Computed values

amorphous SiO₂ bearing 4.1 OH per nm², with adsorbed CH₄, coverage 0.69 per nm², intact by RPBE-D3//r2SCAN+rVV10 (remark: the same calculation in r2SCAN+rVV10 missed its lab check; one small patch, and a learned potential made the glass; the surface is metastable, as it has a lower form) → E_ads (negative for stable adsorption) -0.24 eV
CH₃Cl on the Si/Ti-terminated C54 TiSi₂(131) surface (a < b < c setting) by RPBE//rev-vdW-DF2 (remark: the same calculation in rev-vdW-DF2 missed its lab check) → adsorption energy (negative values indicate binding) -0.36 eV, formation energy referenced to gas-phase CH₄, HCl and H₂ 0.57 eV
Ti(NMe2)4 adsorbed on Si(100)-(2×1), with one Cl on each dimer atom, coverage 0.85 per nm², intact by HSE06-D3//r2SCAN+rVV10 (remark: not checked against measurements; the gap nearly closes, so it's sensitive to the cell and method) → E_ads (negative for stable adsorption) -0.64 eV
atomic O adsorbed on fluorinated bixbyite In2O3(111), with 10.1 F per nm², coverage 0.56 per nm² by r2SCAN+rVV10 (remark: not checked against measurements; one of several forms of this termination; a bond of the surface opens) → E_ads (negative for stable adsorption) -1.77 eV, ΔE_ads relative to ½ O₂(g) 1.06 eV
H2S adsorbed on hydroxylated monoclinic ZrO2(001), with 7.5 bridging OH per nm², coverage 0.93 per nm², intact by RPBE-D3//r2SCAN+rVV10 (remark: not checked against measurements) → E_ads (negative for stable adsorption) -0.40 eV
Zr(NMe2)4 adsorbed on fluorinated β-Ga2O3(010), with 2.9 terminal F and 8.7 bridging F per nm², coverage 0.73 per nm², intact by r2SCAN+rVV10 (remark: not checked against measurements; the surface is metastable, as it has a lower form; a bond of the surface opens) → E_ads (negative for stable adsorption) -4.13 eV
cyclo[C(CH₂)CHCHCHCH] on the Si termination of PtSi(011) (axis setting b < a < c) by optB88-vdW//rev-vdW-DF2 (remark: the same calculation in rev-vdW-DF2 missed its lab check) → adsorption energy (negative values indicate binding) -2.76 eV, energy of formation from CH₄(g) and H₂(g) 5.01 eV
SiH3 adsorbed on bare Ge(100), with buckled dimers (p(2×2)), coverage 0.78 per nm², intact by RPBE-D3//r2SCAN+rVV10 (remark: the same calculation in r2SCAN+rVV10 missed its lab check) → E_ads (negative for stable adsorption) -2.07 eV